Q: What does r²SCAN+U give for VCu4SeCl6 in F-43m, #216?
A: The incompressibility is 45 GPa.

Q: What does DFT-PBE give for GaAu3Mg2 in P-3m1, #164?
A: The incompressibility is 84 GPa.

Q: What does DFT-r2SCAN give for rock-salt LaSb in Fm-3m, #225?
A: The incompressibility is 55 GPa.
In the lab, LaSb (Fm-3m) shows a bulk modulus of 71.5 GPa.

Task: estimate the DFT-PBE result for Al3Ni4Ti2 in R-3m, #166.
Answer: incompressibility 142 GPa

Q: What does r²SCAN+U give for Al2MnNiO6 in R3, #146?
A: The incompressibility is 236 GPa.

Q: What does r²SCAN+rVV10 give for Pd6Eu2P3 in P-62m, #189?
A: The incompressibility is 127 GPa.

Task: estimate the DFT-PBE result for Pd2MgEu in P63/mmc, #194.
Answer: incompressibility 60 GPa

Task: estimate the DFT-r2SCAN result for marcasite LiO2 in Pnnm, #58.
Answer: incompressibility 54 GPa

Q: What does DFT-r2SCAN give for Al4Pt3Sr in P4/mmm, #123 (without spin polarization)?
A: The incompressibility is 110 GPa.

Task: estimate the DFT-PBE result for ZrNb2Si6 in C222.
Answer: incompressibility 159 GPa

Q: What does DFT-r2SCAN give for Ni2VTaB6 in Amm2, #38?
A: The incompressibility is 266 GPa.

Q: What does DFT-r2SCAN give for InMgSc in Cmmm, #65?
A: The incompressibility is 61 GPa.